| Crystal | Space group | Case | Functional | Remark | top zone-centre optical mode [cm^-1] |
|---|---|---|---|---|---|
| monoclinic Ga$_{2}$Si$_{2}$O$_{7}$ | #12 | using the Al$_{2}$Si$_{2}$O$_{7}$ cell parameters | DFT-r2SCAN | without LO-TO splitting | 1291 |
| cubic perovskite BaMoO3 | Pm-3m | -1% uniaxial strain along [111] | HSE12s+SOC | without LO-TO splitting | 557 |
| Lu3SeP2 | Immm | - | DFT-PBEsol | without LO-TO splitting | 319 |
| IrAsTe | P213 | - | DFT-r2SCAN | without LO-TO splitting | 252 |
| rhombohedral Ga$_{4}$AlAs$_{3}$Sb$_{2}$ | #160 | under biaxial strain of -1.2% in the (10$\bar{1}$0) plane | PET-OMAD-S+D3(BJ) (machine-learned potential) | without LO-TO splitting | 373 |
| tetragonal Pt$_{5}$GaP | #123 | -4.5% [110] uniaxial strain | DFT-HSE06 | without LO-TO splitting | 380 |
| In2AlNAs2 | P3m1 | - | DFT-r2SCAN | without LO-TO splitting | 688 |
| orthorhombic Rh$_{3}$AsP | #24 | +2.4% (100) biaxial strain, out-of-plane dimension fixed | PET-OMat-S (machine-learned potential) | without LO-TO splitting | 345 |